DFT results

PBEsol run on Sc4Te3S4 (C2/m) finished: enthalpy of formation = -1.55 eV atom⁻¹
HSE06 run on NaInO2 (R-3m) finished: enthalpy of formation = -1.71 eV atom⁻¹
r²SCAN+D3(BJ) run on Ta2Se8ICl (P1) finished: enthalpy of formation = -0.59 eV atom⁻¹
RPA@r²SCAN run on MgAs2O6 (P-31m) finished: enthalpy of formation = -1.90 eV atom⁻¹